First-principles data

| formula | space group | functional | onset of direct absorption at 10 per μm [eV] | direct absorption at 589 nm [per μm] | efficiency of an ideal solar cell 0.5 μm thick by direct absorption [%] |
|---|---|---|---|---|---|
| KPF6 | Fm-3m | r2SCAN shifted to the HSE06 gap | 11.00 | 0.00 | 0.0 |
| Cs2LiBiF6 | Fm-3m | r2SCAN shifted to the HSE06 gap + spin-orbit coupling | 5.52 | 0.00 | 0.0 |
| SrSiF6 | Fm-3m | r2SCAN shifted to the HSE06 gap | 10.64 | 0.00 | 0.0 |
| cubic Ba4KB3N6 | Im-3m | r2SCAN shifted to the HSE06 gap | 4.03 | 0.00 | 0.5 |
| Cs2NaEuF6 | Fm-3m | r2SCAN shifted to the HSE06 gap | 8.44 | 0.00 | 0.0 |
| cubic CoLi6F8 | Fm-3m | r2SCAN+U shifted to the HSE06 gap | 9.37 | 0.00 | 0.0 |
| cubic Cs2KCmCl6 | Fm-3m | r2SCAN+rVV10 shifted to the HSE06 gap | 6.43 | 0.00 | 0.0 |
| Fr2KGdCl6 | Fm-3m | r2SCAN+rVV10 shifted to the HSE06 gap | 7.49 | 0.00 | 0.0 |